| formula | symmetry | case | method | result |
|---|---|---|---|---|
| Nb2Ta2TiN5 | No. 139 | neutral N vacancy (V_N) (next to 2 Ta and 4 Ti), 50-atom host supercell, chemical potentials taken from the elemental phases | DFT-PBEsol | formation energy 2.3 eV |
| Ta2W3Mo | Cmm2 | (010) surface, 9.1 Å film | DFT-PBEsol | mean distance to the nearest neighbour 2.705 Å; distance between the film's outermost nuclei 6.918 Å; shortest distance between two atoms 2.672 Å |
| HfZrTi2Si8 | Amm2 | neutral Si vacancy (site 6 of 6), 36-atom cell | DFT-PBEsol | density of states within about 0.4 eV of the Fermi level 0.286 states/eV per atom |
| 1T-SnSe2 | No. 164 | free-standing 2D crystal, layer count 2 | PBE+D3 | ionization potential 6.2 eV |
| Zn2CdO3 | No. 8 | - | DFT-PBE | volume 14 Å³ per atom |
| ordered In0.5Al0.5As0.5Sb0.5 (11-20) | No. 156 | 13.0 Å thick | HSEsol | calculated smallest direct gap 1.390 eV |
| MoHfC (11-20) | No. 156 | 6.3 Å thick | DFT-PBE | work function 3.4 eV |
| AlGa2N3 | Imm2 | (100) surface, 9.5 Å film | DFT-r2SCAN | ionization potential 5.9 eV |